Computed values

Q: What does LAK with a full core hole on r2SCAN geometries give for an O atom (neighbours Ga at 1.82 Å (which has 4 O), Zn at 1.88 Å (3 O), In at 2.54 Å (4 O); 3.37 Å from the defect) at an O vacancy (charge 0; the missing O was bonded to 2 In and 1 Ga; nearest metals In at 1.5 Å, Ga at 1.9 Å, Zn at 3.0 Å, In at 3.1 Å and Ga at 3.4 Å) in amorphous InGaZnO4 of low density (4.75 g/cm³) (1 eV broadening, energy scale calibrated to ZnO's measured peak) (remark: not checked against measurements; a learned potential made the glass; includes a lasting rearrangement of the glass)?
A: The oxygen K-edge photoabsorption cross section at peak 1 of 3 is 1.26 Mb, the maximum cross-section σ_max of O K-edge absorption peak 2 of 3 is 0.53 Mb and the oxygen K-edge X-ray absorption cross section at peak 3 of 3 is 0.47 Mb.

Q: What does r2SCAN with half a core hole give for an O atom (neighbours Ga at 1.88 Å (which has 4 O), Ga at 1.90 Å (5 O), Ga at 1.91 Å (5 O)) in In-Ga-O in the amorphous phase (In:Ga at. ratio 1:5) (pristine structure from quench run 8, 1 eV line broadening, absolute energy scale set by the measured peak of ZnO) (remark: not checked against measurements; a learned potential made the glass)?
A: The oxygen K-edge photoabsorption cross section at peak 1 of 3 is 1.65 Mb, the maximum cross-section σ_max of O K-edge absorption peak 2 of 3 is 1.09 Mb and the oxygen K-edge X-ray absorption cross section at peak 3 of 3 is 0.75 Mb.

Q: What does r2SCAN with half a core hole give for an O atom (neighbours Zn at 1.96 Å (which has 4 O), In at 2.11 Å (5 O), In at 2.23 Å (6 O), In at 2.46 Å (5 O); 2.14 Å from the defect) at an O vacancy (charge +2; the missing O was bonded to 2 In and 1 Ga; nearest metals In at 1.7 Å, Ga at 2.1 Å, In at 2.5 Å, Ga at 2.8 Å and Zn at 3.0 Å) in a-InGaZnO (In:Ga:Zn = 2:3:1) (spectrum broadened by 1 eV, photon energies calibrated using the experimental ZnO peak) (remark: not checked against measurements; a learned potential made the glass; includes a lasting rearrangement of the glass)?
A: The oxygen K-edge photoabsorption cross section at peak 1 of 2 is 1.21 Mb and the maximum cross-section σ_max of O K-edge absorption peak 2 of 2 is 0.97 Mb.

Task: estimate the r2SCAN with half a core hole result for an O atom (neighbours Ga at 1.93 Å (which has 5 O), Ga at 1.95 Å (4 O), Zn at 2.01 Å (4 O), Zn at 2.22 Å (4 O); 2.64 Å from the defect) at an O vacancy (charge 0; the missing O was bonded to 1 Ga and 3 Zn; nearest metals Zn at 1.4 Å, Zn at 1.8 Å, Zn at 2.1 Å, Ga at 2.2 Å and Ga at 3.5 Å) in Ga-Zn-O in the amorphous phase (Ga:Zn at. ratio 1:1) (spectrum broadened by 1 eV, photon energies calibrated using the experimental ZnO peak) (remark: not checked against measurements; a learned potential made the glass).
Answer: oxygen K-edge photoabsorption cross section at peak 1 of 3 1.23 Mb, maximum cross-section σ_max of O K-edge absorption peak 2 of 3 0.69 Mb and oxygen K-edge X-ray absorption cross section at peak 3 of 3 0.88 Mb

Task: estimate the r2SCAN with a full core hole result for an O atom (neighbours Ga at 1.97 Å (which has 6 O), In at 2.12 Å (6 O), Ga at 2.16 Å (5 O), In at 2.16 Å (6 O)) in amorphous In-Ga-Zn oxide (In:Ga:Zn = 1:4:1) (defect-free, quenched sample 3, 1 eV broadening, energy scale calibrated to ZnO's measured peak) (remark: not checked against measurements; a learned potential made the glass).
Answer: oxygen K-edge photoabsorption cross section at peak 1 of 2 1.09 Mb and maximum cross-section σ_max of O K-edge absorption peak 2 of 2 0.82 Mb